{"formula": "monoclinic GaInS2", "sg": "P21/m", "xc": "DFT (LDA)", "volume per atom [Å^3/atom]": 25.2}
{"formula": "trigonal Al2B", "sg": "P-3m1", "xc": "DFT-HSE06", "volume per atom [Å^3/atom]": 12.7}
{"formula": "Sn2Si", "sg": "P3m1", "xc": "DFT-PBEsol", "volume per atom [Å^3/atom]": 29.4}
{"formula": "tetragonal Ni5PtSn2", "sg": "I4/mmm", "xc": "LAK", "volume per atom [Å^3/atom]": 13.9}
{"formula": "tetragonal RuZn2Zr", "sg": "P4/mmm", "xc": "PET-OMat-S (machine-learned potential)", "volume per atom [Å^3/atom]": 16.1}
{"formula": "orthorhombic B6NP5", "sg": "Pmm2", "xc": "DFT (LDA)", "volume per atom [Å^3/atom]": 10.3}
{"formula": "trigonal Ag2Rh3Sb", "sg": "P-3m1", "case": "biaxial ε∥ = -2.4%, (0001) plane", "xc": "DFT-HSE06", "volume per atom [Å^3/atom]": 15.2}
{"formula": "trigonal Be3Hg2S6Zn", "sg": "P3m1", "xc": "sX-LDA", "volume per atom [Å^3/atom]": 18.4}